Computed values

| Formula | Case | Theory | Remark | ⁶⁷Zn quadrupole coupling constant (C_Q) [MHz] |
|---|---|---|---|---|
| amorphous InGaZnO4 of low density (5.53 g/cm³) | Zn atom (bonded to 4 O; 3.35 Å from the defect) at an O vacancy holding two H (charge +2; as one H on metal and a hydroxyl; the missing O was bonded to 4 In; nearest metals In at 2.3 Å, In at 2.3 Å, In at 2.3 Å, In at 2.6 Å and Ga at 3.6 Å) | LAK on r2SCAN geometries | such values missed their lab check; a learned potential made the glass | 24.7 |